Simulation summary

[MS2] rutile SnO2 [P42/mnm, tetragonal], [001], [110] shear strain component = +4.5%: calculated direct band gap = 1.371 eV [measured: unstrained SnO2 (rutile, P42/mnm): band gap 3.54 eV (298 K, direct)]
[mBJ] dehydroxylated pyrophyllite (Al2Si4O11), uniaxial strain ε = -0.75% along [010]: calculated direct band gap = 6.872 eV
[PBEsol0+SOC] SrAsH [P21/m, monoclinic]: calculated direct band gap = 1.778 eV, VRH shear modulus G = 23.86 GPa, VRH-averaged elastic modulus E = 59.32 GPa, νH = 0.243, longitudinal sound velocity vl (polycrystalline) = 4.092 km/s, S-wave velocity of the polycrystalline material = 2.384 km/s
[DD-RSH-CAM] In2GaScS6 [Pm, monoclinic]: calculated direct band gap = 2.882 eV